| formula | symmetry | system | theory | remark | highest Γ-point phonon frequency [cm⁻¹] |
|---|---|---|---|---|---|
| K2NaAgF6 | Fm-3m | on the lattice of K2NaCuF6 | r2SCAN | doubtful: the cells may be in different spin or electronic states, so their differences needn't come from the stated change; without LO-TO splitting | 573 |
| InAl3P2Sb2 | Cm | +1.5% shear strain between [010] and [001] | r2SCAN | without LO-TO splitting | 390 |
| rhombohedral Ag3VSSe3 | R3m | - | LDA | without LO-TO splitting | 397 |
| tetragonal In2SnPb | I-4m2 | uniaxial [010] strain of -1% | PBEsol | without LO-TO splitting | 105 |
| tetragonal LaLuCu2O2Se2 | P4mm | biaxially strained by -1% in the (100) plane | r2SCAN | without LO-TO splitting | 499 |
| monoclinic Al2S3 | C2/m | - | HSE06+D3(BJ) | without LO-TO splitting | 561 |
| monoclinic Ga4B2N4AsP | Cm | - | PBEsol | without LO-TO splitting | 838 |
| tetragonal PtS | P42/m | uniaxial [110] strain of -3% | r2SCAN | without LO-TO splitting | 444 |
| omega-Fe | P6/mmm | - | EAM (force field) | without LO-TO splitting | 275 |
| LaAlGa2O6 | R-3 | - | r2SCAN+D3(BJ)-ATM | without LO-TO splitting | 659 |
| rhombohedral Ga3Al5Sb8 | R3m | - | PET-OMAD-S (machine-learned potential) | without LO-TO splitting | 324 |
| monoclinic Ti4Co7Ni | P2/m | - | EAM (force field) | without LO-TO splitting | 412 |
| tetragonal Mg2CdZnO4 | P-4m2 | - | PBEsol | without LO-TO splitting | 606 |
| tetragonal TiSi | P4/mmm | - | HSE06 | without LO-TO splitting | 367 |
| rhombohedral Cs3Rb2CuSb2 | R-3m | strained +1.5% in shear between [0001] and [11-20] | r2SCAN | without LO-TO splitting | 231 |
| tetragonal AgZn2InO4 | I-42m | - | LDA | without LO-TO splitting | 575 |
| monoclinic InGaS2Se | Cm | biaxially strained by +2.25% in the (001) plane | PBEsol | without LO-TO splitting | 316 |
| rhombohedral RbK2ScCl6 | R-3 | uniaxial [11-20] strain of +1.5% | r2SCAN | without LO-TO splitting | 284 |
| monoclinic InGa5Te3Se3 | Cm | uniaxial [010] strain of +2% | rVV10 | without LO-TO splitting | 265 |
| cubic ZrCo3B | Pm-3m | - | HISS | without LO-TO splitting | 686 |
| monoclinic Sc2InAlN4 | C2/m | - | BEEF-vdW | without LO-TO splitting | 638 |
| trigonal FeCo4Mn | P3m1 | - | SevenNet-l3i5 (machine-learned potential) | without LO-TO splitting | 420 |
| orthorhombic SnPbSeTe | Pmn21 | - | r2SCAN+rVV10 | without LO-TO splitting | 179 |
| Cs4Sn3PbSb4 | P3m1 | -2.4% biaxial strain in the (10-10) plane | SevenNet-0 (machine-learned potential) | without LO-TO splitting | 133 |
| cubic NaPN2 | Fd-3m | - | PET-OMat-S (machine-learned potential) | without LO-TO splitting | 1325 |
| InAl5As3P3 | P3m1 | -3% biaxial strain in the (0001) plane | HSE06 | without LO-TO splitting | 482 |
| orthorhombic Tl2ICl | Amm2 | biaxially strained by -1% in the (001) plane | r2SCAN+rVV10 | without LO-TO splitting | 99 |
| trigonal WRu5N3 | P3m1 | - | PBEsol | without LO-TO splitting | 515 |
| orthorhombic BaSr5Si2O10 | Fmm2 | biaxially strained by -3.6% in the (001) plane | PBEsol | without LO-TO splitting | 938 |
| trigonal YTlGeI6 | P312 | - | PBEsol | without LO-TO splitting | 172 |
| chalcopyrite ZnSnP2 | - | biaxially strained by +1.6% in the (100) plane | PBEsol | without LO-TO splitting | 342 |
| rhombohedral Ti2Mn3Fe | R-3m | - | PBEsol | without LO-TO splitting | 399 |